Simulation summary

Compound	Symmetry	Case	Theory	Remark	Formation energy [eV/atom]	measured
KLiGe2	Imm2	-	PBE	doubtful: it includes the strain energy of another functional's geometry	0.10	-
Ta3NbP4	Pmm2	-	PET-OMat-S (machine-learned potential)	-	-0.94	-
SbNi3	Pmmn	-	SCAN	doubtful: it includes the strain energy of another functional's geometry	-0.12	formation enthalpy -75.3 kJ/mol (δ)
TaV2C3	P-6m2	-	r2SCAN	doubtful: it includes the strain energy of another functional's geometry	-0.50	-
Ba2SrTi3O9	Cmmm	-	PBEsol	-	-3.23	-
In3P2As	I-4m2	-	optB88-vdW	doubtful: it includes the strain energy of another functional's geometry	-0.21	-
TaZrCu	I4mm	-	PBEsol	-	0.03	-
pyrite-type OsS2	Pa-3	-	PBEsol	-	-0.51	formation enthalpy -35 kcal/mol (298 K)
NbTeSe	-	sheet	PBE	-	-0.61	-
Pt3Cd3In2	Pmm2	-	PBE	doubtful: it includes the strain energy of another functional's geometry	-0.18	-
InGaAlAs3	P3m1	-	PBE	-	-0.34	-
AlB2N2Sb	Cm	-	rVV10	-	-0.16	-
MoVS3Te	P3m1	-	LDA	doubtful: it includes the strain energy of another functional's geometry	-0.84	-
Ni2Ag2CdGe	P-6m2	-	PBE	-	0.06	-
GeC	R-3m	-	TPSS	doubtful: it includes the strain energy of another functional's geometry	0.49	-
Mg4NAsCl2	I-4m2	-	PET-OMAD-S (machine-learned potential)	-	-1.00	-